According to PBEsol ΔSCF, N-melilite (Y2Si3O3N4) has a Ce³⁺ Stokes shift of 0.24 eV.